Q: What does DFT (PBEsol) give for SnGe2Si5 [Cm]?
A: The volumetric mass density is 3.761 g/cm³, the mean nearest-neighbor separation is 2.392 Å, the average nearest-neighbor distance around Sn (CN = 4) is 2.555 Å and the average nearest-neighbor distance around Ge (CN = 4) is 2.443 Å.

Q: What does DFT (PBEsol) give for In₂Ga₃AlAs₃P₃ [Cm]?
A: The volumetric mass density is 4.709 g/cm³, the mean nearest-neighbor separation is 2.422 Å, the unit-cell parameter a is 14.98 Å, the b lattice parameter is 4.002 Å, the c is 9.583 Å and the interaxial angle β in the conventional cell is 105.9 deg.

Task: estimate the DFT (PBE) result for Cs2IBr [P4/mmm].
Answer: volumetric mass density 4.177 g/cm³, mean nearest-neighbor separation 3.937 Å, average nearest-neighbor distance around Br (CN = 8) 3.937 Å and average nearest-neighbor distance around I (CN = 8) 3.937 Å

Task: estimate the DFT (PBEsol) result for CsKH₂F₄ [I422].
Answer: volumetric mass density 3.230 g/cm³, mean nearest-neighbor separation 1.596 Å, unit-cell parameter a 5.925 Å, c 7.322 Å, average nearest-neighbor distance around Cs (CN = 8) 2.939 Å and average nearest-neighbor distance around K (CN = 8) 2.939 Å

Task: estimate the DFT (PBEsol) result for SnCSi₆ [Pm].
Answer: volumetric mass density 3.383 g/cm³, mean nearest-neighbor separation 2.160 Å, average nearest-neighbor distance around Sn (CN = 4) 2.583 Å and average nearest-neighbor distance around C (CN = 4) 1.986 Å

Q: What does DFT (PBEsol) give for Ta₄CrW₃N₈ [P3m1]?
A: The volumetric mass density is 14.61 g/cm³, the mean nearest-neighbor separation is 2.157 Å, the unit-cell parameter a is 5.772 Å, the c is 5.669 Å, the average nearest-neighbor distance around W (CN = 6) is 2.168 Å and the average nearest-neighbor distance around Cr (CN = 6) is 2.199 Å.

Task: estimate the DFT (PBE) result for Ge₂Sc₃SbSe₄Te₄ [C222].
Answer: volumetric mass density 5.250 g/cm³, mean nearest-neighbor separation 2.819 Å, unit-cell parameter a 8.123 Å, b lattice parameter 11.77 Å, c 8.127 Å and average nearest-neighbor distance around Sc (CN = 6) 2.831 Å

Q: What does DFT (PBE) give for Al₃In [I4/mmm]?
A: The volumetric mass density is 4.226 g/cm³, the mean nearest-neighbor separation is 2.977 Å, the unit-cell parameter a is 4.211 Å, the c is 8.676 Å, the average nearest-neighbor distance around In (CN = 12) is 3.008 Å and the average nearest-neighbor distance around Al (CN = 12) is 3.008 Å.

Q: What does DFT (PBEsol) give for Cs₂TeSeO₈ [I-4m2]?
A: The volumetric mass density is 3.990 g/cm³, the mean nearest-neighbor separation is 1.968 Å, the unit-cell parameter a is 5.822 Å, the c is 14.75 Å, the average nearest-neighbor distance around Se (CN = 4) is 1.659 Å and the average nearest-neighbor distance around Te (CN = 4) is 1.837 Å.

Q: What does DFT (PBEsol) give for Zn2Cd3S4Te [I-4m2]?
A: The volumetric mass density is 5.015 g/cm³, the mean nearest-neighbor separation is 2.450 Å, the unit-cell parameter a is 4.068 Å, the c is 28.97 Å, the average nearest-neighbor distance around Zn (CN = 4) is 2.364 Å and the average nearest-neighbor distance around Cd (CN = 4) is 2.598 Å.

Task: estimate the PBE+D3(BJ) result for Bi₄Sb₄Se₆Te₅S [Pm].
Answer: volumetric mass density 7.013 g/cm³, mean nearest-neighbor separation 2.930 Å, unit-cell parameter a 7.230 Å, b lattice parameter 4.176 Å, c 19.50 Å and interaxial angle β in the conventional cell 97.20 deg

Q: What does DFT (PBEsol) give for Na₆SO₅ [P3]?
A: The volumetric mass density is 2.483 g/cm³, the mean nearest-neighbor separation is 1.950 Å, the unit-cell parameter a is 6.497 Å, the c is 4.573 Å, the mean shortest distance from O to any other atom is 1.565 Å and the mean shortest distance from S to any other atom is 1.705 Å.